First-principles data

| Compound | Space group | System | Theory | Remark | Result | experiment |
|---|---|---|---|---|---|---|
| CaTl2I4 | #12 | - | HSE06 hybrid DFT | - | computed minimum vertical band gap 3.531 eV | - |
| CsRbGeBr4 | #107 | - | r2SCAN+D3(BJ)-ATM | without LO-TO splitting | ω_max(Γ) 133 cm^-1 | - |
| antiperovskite La3InO | - | - | r2SCAN meta-GGA | - | electron-phonon interaction constant lambda 0.317; electron mean free path at 300 K 7.939 nm | - |
| Ru2Al3 | I4/mmm | -4.5% biaxial strain in the (110) plane | AM05 | - | DOS within ~0.2 eV of EF 0.252 states/eV per atom; E_strain 80.48 meV atom⁻¹; average in-plane stress (tensile positive) -23.61 GPa | - |
| YHfNO2 | #24 | - | r2SCAN+D3(BJ) | - | volume per atom 13 Å3/atom | - |
| ordered Cd0.5Hg0.5S0.5Te0.5 | #25 | - | WC | - | formation energy -0.3 eV per atom | - |
| ordered Na0.5Li0.5AgSrS2 | #8 | - | HSE06 hybrid DFT | doubtful: it includes the strain energy of another functional's geometry | energy of mixing ΔE_mix (reference states: NaLi3Sr2S4 and NaAg3Sr2S4, both in space group Cm) -7.392 meV atom⁻¹ | - |
| Mg2AgInS4 | #8 | - | GGA-PBEsol | doubtful | mean electronic dielectric constant ε∞ 5.976; directionally averaged long-wavelength refractive index 2.445 | - |
| CsYTlInI6 | #146 | - | GGA-PBEsol | - | transverse sound velocity vt of the polycrystalline aggregate 0.669 km/s; θD^el 62.59 K | - |
| ordered Sn0.75Ge0.25O2 | #47 | - | HSE06 hybrid DFT | - | computed E_gap 2.7 eV | - |
| ordered Mg0.5Zn0.5Se0.25Te0.75 | #8 | - | r2SCAN+D3(BJ)-ATM | - | effective mass of electrons 0.18 m_0 | - |
| ordered HfS2Br0.5Cl1.5 | #1 | - | HSE06+D3 | - | computed E_gap 2.6 eV | - |
| Sr2MgSb2 | #36 | -2.4% uniaxial strain along [001] | AM05 | - | volume per atom 33 Å3/atom | - |
| Y4Se3O4 | #38 | - | HSE06 hybrid DFT | doubtful: the k-mesh, or the interpolation on it, may be too coarse | computed minimum vertical band gap 1.936 eV | - |
| K2SnHfTeSe3 | #6 | - | mBEEF | - | harmonic average of the effective mass of holes over crystal directions 0.321 m_0; energy of mixing ΔE_mix (reference states: K2SnHfSe4 and K2SnHfTe4, both in space group P2/m) 8.257 meV atom⁻¹ | - |
| Cu7P | Fm-3m | - | MS2 | - | DOS within ~0.2 eV of EF 0.315 states/eV per atom | - |
| NaLaSSe | R3m | - | PBEsol+D3(BJ) | - | volume per atom 25 Å3/atom | - |
| Ba2MgTe2F2 | #115 | - | PBE0 | - | stiffness matrix element C33 51.88 GPa; stiffness matrix element C44 25.44 GPa; νH 0.278; polycrystalline longitudinal sound velocity 3.729 km/s; transverse sound velocity vt of the polycrystalline aggregate 2.067 km/s; θD^el 224.9 K | - |
| ScCoIr2B2 | Cccm | - | GGA-PBEsol | - | volume per atom 12 Å3/atom | - |
| SrO | #136 | - | GW (G₀W₀@HSE06) | - | computed minimum vertical band gap 4.184 eV | SrO (NaCl structure, Fm-3m): smallest direct gap = 5.79 eV (2 K, at X) |
| Mg5PdIn | #123 | - | GGA-PBEsol | without LO-TO splitting | ω_max(Γ) 269 cm^-1 | - |
| Sc3Pb2 | #166 | - | r2SCAN meta-GGA | - | density 6.800 g/cm3; nearest-neighbor distance averaged over all atoms 3.033 angstrom; a-axis lattice constant 6.411 angstrom; c-axis length 22.61 angstrom; mean first-shell distance ⟨R⟩ for the Pb site 3.123 angstrom | - |
| SrZn2P | I-4m2 | - | r2SCAN meta-GGA | - | volume per atom 22 Å3/atom | - |
| HfNb2WN4 | #25 | - | GGA-PBEsol | - | DOS within ~0.2 eV of EF 0.221 states/eV per atom; Hill shear modulus 203.1 GPa; VRH Young's modulus 507.0 GPa; νH 0.248; polycrystalline longitudinal sound velocity 7.130 km/s; transverse sound velocity vt of the polycrystalline aggregate 4.127 km/s | - |
| Mo3Co3Al2 | #155 | - | PET-OMat-S (machine-learned potential) | - | Hill shear modulus 46.69 GPa; VRH Young's modulus 129.6 GPa; stiffness matrix element C11 257.1 GPa; stiffness matrix element C12 177.7 GPa; stiffness matrix element C13 148.3 GPa; stiffness matrix element C33 267.1 GPa | - |
| ordered CsK0.5Na1.5H2F | #5 | - | GGA-PBEsol | - | volume per atom 20 Å3/atom | - |
| Mg3Nb2O8 | #166 | - | r2SCAN+rVV10 | doubtful | effective mass of electrons 2.30 m_0 | - |
| IrSnSe4 | C2/m | -0.8% biaxial strain in the (100) plane | rVV10 | without LO-TO splitting | ω_max(Γ) 201 cm^-1 | - |
| Ba2CdB2O6 | #12 | +3% uniaxial strain along [010], other dimensions held | RS-DDH | - | computed minimum vertical band gap 6.107 eV | - |
| Sc3Co2Ga | #123 | - | PBEsol+DMFT | - | max. long-lived d moment (PM state) 0.289 μB; max. d-shell μ_inst 1.439 μB; quasiparticle mass renormalization 1.469 | - |
| Ba4PbO5 | #79 | - | evGW0@r2SCAN | - | computed minimum vertical band gap 3.777 eV | - |
| Ba5In | #123 | -2.4% biaxial strain in the (100) plane | AM05 | - | DOS within ~0.2 eV of EF 1.502 states/eV per atom | - |